{"formula": "NaTa3O8", "sg": "Ibam, #72", "case": "small hole polaron", "xc": "DFT-r2SCAN", "self-trapping energy [eV]": 0.47, "level position above the VBM [eV]": 1.79, "energy cost of the lattice distortion [eV]": 1.32, "migration barrier [eV]": 0.25}
{"formula": "K2Ge(IO3)6", "sg": "R-3, #148", "case": "self-localized electron", "xc": "DFT-r2SCAN", "self-trapping energy [eV]": 0.90, "depth of the level below the bottom of the conduction band [eV]": 2.87, "energy cost of the lattice distortion [eV]": 1.97, "migration barrier [eV]": 0.64}
{"formula": "HfSnS3", "sg": "Pnma, #62", "case": "small hole polaron", "xc": "r2SCAN+rVV10", "remark": "no self-trapped carrier was found", "self-trapping energy [eV]": 0.00}
{"formula": "RbBaScSi3O9", "sg": "P21/c", "case": "self-trapped electron", "xc": "DFT-r2SCAN", "self-trapping energy [eV]": 0.37, "depth of the level below the bottom of the conduction band [eV]": 1.64, "energy cost of the lattice distortion [eV]": 1.27}
{"formula": "Sr2GaNbO6", "sg": "I4/m, #87", "case": "self-localized electron", "xc": "DFT-r2SCAN", "self-trapping energy [eV]": 0.55, "depth of the level below the bottom of the conduction band [eV]": 1.41, "energy cost of the lattice distortion [eV]": 0.86}
{"formula": "potassium disilicate", "sg": "Cc, #9", "case": "self-localized electron", "xc": "DFT-r2SCAN", "remark": "no self-trapped carrier was found", "self-trapping energy [eV]": 0.00}
{"formula": "spinel MgSc2Se4", "sg": "Fd-3m", "case": "self-trapped hole", "xc": "DFT-r2SCAN", "remark": "no self-trapped carrier was found", "self-trapping energy [eV]": 0.00}
{"formula": "orthorhombic copper zinc germanium sulfide", "case": "self-localized electron", "xc": "DFT-r2SCAN", "remark": "no self-trapped carrier was found", "self-trapping energy [eV]": 0.00}
{"formula": "Al4SnSe7", "sg": "Pc, #7", "case": "self-localized electron", "xc": "r2SCAN+rVV10", "self-trapping energy [eV]": 0.16, "depth of the level below the bottom of the conduction band [eV]": 1.03, "energy cost of the lattice distortion [eV]": 0.87}
{"formula": "In(SeO3)(OH)", "sg": "P-1, #2", "case": "small hole polaron", "xc": "DFT-r2SCAN", "self-trapping energy [eV]": 0.75, "level position above the VBM [eV]": 1.92, "energy cost of the lattice distortion [eV]": 1.17, "migration barrier [eV]": 0.36}
{"formula": "Ag2SnTeSe2", "sg": "Cmc2_1, #36", "case": "self-localized electron", "xc": "r2SCAN+rVV10", "remark": "no self-trapped carrier was found", "self-trapping energy [eV]": 0.00}
{"formula": "AuSeO3", "sg": "P-1, #2", "case": "self-localized electron", "xc": "r2SCAN+rVV10", "self-trapping energy [eV]": 0.46, "depth of the level below the bottom of the conduction band [eV]": 1.05, "energy cost of the lattice distortion [eV]": 0.59, "migration barrier [eV]": 0.24}